Hf2TiPd2Ni2Sb4 (P1), Cu substituting for Ni (site 1 of 2), 1 in 6
functional: r2SCAN
lattice constant a: 4.105 Å
b: 6.758 Å
c: 7.635 Å
mean distance between the dopant and its 9 nearest neighbours: 2.702 Å
volumetric strain based on volume per atom: 0.562 %